AlGaPt in F-43m, #216; GGA-PBE; highest Γ-point phonon frequency of the simulation cell: 267.1 1/cm
Hg4SeS3 in P-43m; GGA-PBEsol; highest Γ-point phonon frequency of the simulation cell: 260.7 1/cm; energy of mixing ΔE_mix (reference states: HgS and HgSe, both in space group F-43m): 3.920 meV atom⁻¹